First-principles data

HSE06 run on orthorhombic Li2TiTeO6 (Pnn2) finished: magnetization M = 0.00 μB/atom
r2SCAN+rVV10 run on orthorhombic Pb2SnF6 (Pnma) finished: magnetization M = 0.00 μB/atom